With BEEF-vdW, we obtain for MoCuAl (#74) an electronic density of states near the Fermi level (within about 0.2 eV) of 0.486 states/eV per atom.

With MS-B86bl, we obtain for CaNiAuSi2 (#119) an electronic density of states near the Fermi level (within about 0.2 eV) of 0.506 states/eV per atom.

With optB88-vdW, we obtain for Co2HfSi2 (#139) (+1.5% biaxial strain in the (100) plane) an electronic density of states near the Fermi level (within about 0.2 eV) of 0.525 states/eV per atom, an energy relative to the unstrained structure of 5.824 meV/atom and a half-trace of the in-plane stress tensor (compression negative) of 4.668 GPa.

With DFT (PBEsol), we obtain for half-Heusler CuMgBi (at 3 GPa) an electronic density of states near the Fermi level (within about 0.2 eV) of 0.177 states/eV per atom and an avg. Fermi velocity vF of 8.066 10⁵ m/s.